Q: What does r2SCAN meta-GGA give for Ta₇V₆ intermetallic (space group R3̄m, rhombohedral)?
A: The surface energy of the lowest termination of the easiest face is 2.44 J/m² and the work function of the lowest termination of the easiest face is 4.08 eV.

Task: estimate the r2SCAN (on a learned potential's structures, which DFT didn't relax again where its forces were small, with any size correction from that potential's own relaxations) result for cubic perovskite SrFeO₃ (ion: O, by: vacancy, directions: 1).
Answer: migration barrier for O by vacancies along the easiest path 0.81 eV

Task: estimate the r2SCAN meta-GGA result for Bi8NiSi7O28 (space group P1).
Answer: density 6.57 g/cm³

Q: What does r2SCAN meta-GGA give for silver gold sulfide (AgAuS) (space group P2₁/m, monoclinic)?
A: The bulk modulus is 32 GPa.

Q: What does G0W0@r2SCAN give for silver mercury indium telluride (Ag₃Hg₂In₃Te₈) (space group P4̄, tetragonal) (start: r²SCAN)?
A: The least direct gap by G0W0 from r2SCAN is 0.52 eV and the excess of the least direct gap over the band gap by G0W0 from r2SCAN is 0.00 eV.

Task: estimate the r2SCAN fit to orders result for A-site-ordered spinel LiInCr₄S₈ (transition: Curie).
Answer: mean-field Curie temperature by the fit to orders 188 K, Curie-Weiss temperature by the fit to orders 188 K, magnon bandwidth by the fit to orders 53 meV and spin-wave stiffness by the fit to orders 20 meV Å²

Task: estimate the HSE06 hybrid DFT result for Tm4N3Se (space group R-3m).
Answer: volume 15.6 Å³ per atom

Q: What does r2SCAN meta-GGA give for strontium rhodium silicide (SrRh₂Si₂) (space group I4/mmm, tetragonal)?
A: The energy of formation is -0.98 eV per atom.

Task: estimate the r2SCAN meta-GGA result for the (011) surface of Dy₃Ni₃Ga₈ intermetallic (space group Immm, orthorhombic) (treated as non-magnetic).
Answer: surface energy 1.39 J/m²

Task: estimate the r2SCAN meta-GGA result for niobium molybdenum boride (NbMo₃B₄) (space group Amm2, orthorhombic).
Answer: energy of formation -0.61 eV per atom

Task: estimate the r2SCAN+U result for lithium nickel tin oxide (LiNiSnO₄) (space group Imma, orthorhombic).
Answer: shear modulus 65 GPa and Young's modulus 163 GPa

Task: estimate the r2SCAN meta-GGA result for scandium tungsten oxide (Sc₆WO₁₂) (space group R3̄, rhombohedral).
Answer: elongation of the equilibrium shape 1, flatness of the equilibrium shape 1.26, share of the equilibrium shape on its main form of face 52 %, mean surface energy of the equilibrium shape 1.093 J/m², formation energy of a 5 nm particle -3.454 eV per atom and sphericity of the equilibrium shape 0.87

Q: What does r2SCAN meta-GGA give for ScZn2Ge (space group P4/mmm)?
A: The volume is 16.3 Å³ per atom.

Q: What does HSE06 hybrid DFT give for Rb₈Na₁₅AgSb₈Se₃₂ (space group I4̄, tetragonal)?
A: The calculated band gap with spin-orbit coupling is 2.31 eV, the density is 3.68 g/cm³ and the energy above competing phases is 0 meV/atom.

Task: estimate the r2SCAN meta-GGA result for hafnium copper nitride (Hf₂CuN) (space group Cmcm, orthorhombic).
Answer: density 12.55 g/cm³, energy above competing phases 44 meV/atom, cohesive energy 6.40 eV/atom and states at Fermi level 0.35 per eV per atom

Q: What does r2SCAN+rVV10 give for lanthanum copper antimonide (LaCu₂Sb₂) (space group P4/nmm, tetragonal)?
A: The density is 7.82 g/cm³, the energy above competing phases is 92 meV/atom, the cohesive energy is 4.20 eV/atom and the states at Fermi level is 0.27 per eV per atom.

Q: What does r2SCAN+rVV10 give for a neutral cadmium monovacancy in Cd₅OS₄ (space group I4̄, tetragonal) (μ_Cd at the Cd-rich limit)?
A: The defect formation energy is 4.06 eV.

Q: What does r2SCAN meta-GGA give for Ti2Co3Pt3 (space group Pmmm) (elements: metals)?
A: The energy of the cheapest swap of two unlike atoms is -0.06 eV.

Q: What does r2SCAN+rVV10 give for AgPbCuHgTe₄ (space group I4̄, tetragonal)?
A: The volume is 32.3 Å³ per atom.

Task: estimate the HSE06 hybrid DFT result for a neutral O vacancy in InAsO4 (space group Cmcm).
Answer: change of the net moment by a vacancy 0.00 μB

Q: What does r2SCAN+rVV10 give for the (001) surface of USb₂O₆ (space group C2/m, monoclinic)?
A: The surface energy is 0.29 J/m².

Q: What does HSE06 hybrid DFT give for MnOCl (space group P2₁/m, monoclinic)?
A: The calculated band gap is 2.31 eV.

Task: estimate the r2SCAN+rVV10 result for the (101) surface of Zr₂Ga₃ intermetallic (space group Fdd2, orthorhombic).
Answer: surface energy 1.95 J/m²

Q: What does r2SCAN+rVV10 give for the (011) surface of calcium bismuth oxide (CaBiO₃) (space group P2₁/c, monoclinic)?
A: The ionization potential is 4.31 eV.